Calculated properties

Within r²SCAN, orthorhombic Ni4CoTh in Amm2, no. 38 is found to have a max. atomic moment of 1.55 μ_B, a volume magnetization μ_0M of 0.35 T, a magnitude of the spin polarization at the Fermi level of 49 % and an energy gain of the FM state over the most stable alternative spin configuration of 94.4 meV per magnetic atom.